α-quartz SiO2 (P3221), vacancy of O, charge -1, spin 1/2, about C1 symmetry, nucleus: O with 2 Si at 1.60 to 1.70 Å, 3.8 Å from the atom with the most spin | DD-PBE0 on HSE06 geometries (remark: a lower, rearranged state exists) | a_iso(¹⁷O): -65.1 MHz | ¹⁷O dipolar hyperfine coupling T (A∥ = a_iso + 2T): -12.3 MHz | ¹⁷O quadrupolar coupling constant CQ: -4.34 MHz | N↑ − N↓ in the atom's Voronoi cell: 0.079 electrons
anatase titanium dioxide, point defect Al_Ti, charge 0, spin 1/2, about Cs symmetry, nucleus: O with 2 Ti at 1.88 to 2.00 Å and 1 Al at 1.89 Å, 2.65 Å from the atom with the most spin, mean of 2 alike | PBEsol on HSE06 geometries (remark: a lower, rearranged state exists) | a_iso(¹⁷O): -6.71 MHz | ¹⁷O dipolar hyperfine coupling T (A∥ = a_iso + 2T): -10.7 MHz | ¹⁷O quadrupolar coupling constant CQ: -1.08 MHz | N↑ − N↓ in the atom's Voronoi cell: 0.068 electrons
monoclinic hafnium oxide (P2_1/c), point defect Co_i, charge +2, spin 1/2, about Ci symmetry, nucleus: O with 4 Hf at 2.16 to 2.27 Å, 2.61 Å from the atom with the most spin, mean of 2 alike | DFT-HSE06 | a_iso(¹⁷O): -15.9 MHz | ¹⁷O dipolar hyperfine coupling T (A∥ = a_iso + 2T): -4.26 MHz | ¹⁷O quadrupolar coupling constant CQ: 1.21 MHz | EFG asymmetry (Vxx − Vyy)/Vzz: 0.78 | N↑ − N↓ in the atom's Voronoi cell: 0.024 electrons | atomic s spin population ρs (PAW sphere): 0.002 electrons
magnesium oxide, point defect V_Mg, charge -1, spin 1/2, about C4v symmetry, nucleus: O with 5 Mg at 1.99 to 2.06 Å, 3.06 Å from the atom with the most spin, mean of 4 alike | DD-PBE0 on HSE06 geometries (remark: HSE06, which gave the structure, may spread the hole too far) | a_iso(¹⁷O): -2.96 MHz | ¹⁷O dipolar hyperfine coupling T (A∥ = a_iso + 2T): -3.77 MHz | ¹⁷O quadrupolar coupling constant CQ: 1.21 MHz | N↑ − N↓ in the atom's Voronoi cell: 0.020 electrons
beta-silicon nitride (P6_3/m), point defect O_N, charge -2, spin 1/2, on the N site with 3 Si at a mean 1.74 Å, about C1 symmetry, nucleus: O with 2 Si at 1.65 to 1.68 Å, part of the defect, 1.65 Å from the atom with the most spin | DD-PBE0 on HSE06 geometries (remark: this charge is never the stable one) | a_iso(¹⁷O): -6.43 MHz | ¹⁷O dipolar hyperfine coupling T (A∥ = a_iso + 2T): -7.96 MHz | ¹⁷O quadrupolar coupling constant CQ: -2.83 MHz | N↑ − N↓ in the atom's Voronoi cell: 0.051 electrons
sinoite (disilicon dinitride oxide), point defect Sn_Si, charge -1, spin 1/2, about C1 symmetry, nucleus: O with 1 Si at 1.62 Å and 1 Sn at 2.02 Å, 2.02 Å from the atom with the most spin | DD-PBE0 on HSE06 geometries (remark: this charge is never the stable one) | a_iso(¹⁷O): -141 MHz | ¹⁷O dipolar hyperfine coupling T (A∥ = a_iso + 2T): -30.5 MHz | ¹⁷O quadrupolar coupling constant CQ: 3.74 MHz | N↑ − N↓ in the atom's Voronoi cell: 0.193 electrons
α-Al2O3 (R-3c), interstitial Fe, charge +3, spin 1/2, about Ci symmetry, nucleus: O with 1 Fe at 1.88 Å and 4 Al at 1.91 to 2.16 Å, 1.88 Å from the atom with the most spin, mean of 2 alike | PBEsol on HSE06 geometries | a_iso(¹⁷O): -0.64 MHz | ¹⁷O dipolar hyperfine coupling T (A∥ = a_iso + 2T): -6.20 MHz | ¹⁷O quadrupolar coupling constant CQ: -2.95 MHz | N↑ − N↓ in the atom's Voronoi cell: 0.025 electrons
bixbyite In2O3 (Ia-3), Sc on In's site, charge +1, spin 1/2, on the In site with 6 O at a mean 2.19 Å, about C1 symmetry, nucleus: O with 4 In at 2.12 to 2.30 Å, 2.74 Å from the atom with the most spin | r2SCAN on HSE06 geometries (remark: in a test radical the isotropic part was over 25% off the all-electron value) | a_iso(¹⁷O): -16.0 MHz | ¹⁷O dipolar hyperfine coupling T (A∥ = a_iso + 2T): -21.0 MHz
rutile germanium dioxide (P4_2/mnm), N_O–H_i center, charge +1, spin 1/2, about Cs symmetry, nucleus: O with 3 Ge at 1.88 to 1.91 Å, 2.68 Å from the atom with the most spin, mean of 2 alike | r2SCAN on HSE06 geometries (remark: in a test radical the isotropic part was over 25% off the all-electron value) | a_iso(¹⁷O): -1.95 MHz | ¹⁷O dipolar hyperfine coupling T (A∥ = a_iso + 2T): -3.02 MHz
aluminum nitride, O_N–V_N center, charge +1, spin 1/2, about Cs symmetry, nucleus: O with 4 Al at 1.90 to 1.99 Å, part of the defect, 1.99 Å from the atom with the most spin | PBEsol on HSE06 geometries | a_iso(¹⁷O): -112 MHz | ¹⁷O dipolar hyperfine coupling T (A∥ = a_iso + 2T): -7.34 MHz | ¹⁷O quadrupolar coupling constant CQ: 0.71 MHz | N↑ − N↓ in the atom's Voronoi cell: 0.071 electrons
ordered Hf0.5Zr0.5O2 (Pc), F_O–H_i center, polar orthorhombic phase, Hf and Zr in alternate (001) planes, charge +1, spin 1/2, on the O site with 1 Hf and 2 Zr at a mean 2.11 Å, about C1 symmetry, nucleus: O with 2 Zr at 2.02 to 2.22 Å and 1 Hf at 2.08 Å, 2.22 Å from the atom with the most spin | PBEsol on HSE06 geometries (remark: this charge is never the stable one) | a_iso(¹⁷O): -4.42 MHz | ¹⁷O dipolar hyperfine coupling T (A∥ = a_iso + 2T): -3.05 MHz | ¹⁷O quadrupolar coupling constant CQ: 1.22 MHz | N↑ − N↓ in the atom's Voronoi cell: 0.050 electrons
wurtzite ZnO (P63mc), Cu on Zn's site next to a vacancy of Zn, charge 0, spin 3/2, about C1 symmetry, nucleus: O with 1 Cu at 1.90 Å and 3 Zn at 2.01 to 2.02 Å, 1.9 Å from the atom with the most spin, mean of 2 alike | r2SCAN on HSE06 geometries (remark: another electronic state than HSE06's; sensitive to the k-mesh; in a test radical the isotropic part was over 25% off the all-electron value) | a_iso(¹⁷O): -17.9 MHz | ¹⁷O dipolar hyperfine coupling T (A∥ = a_iso + 2T): -10.0 MHz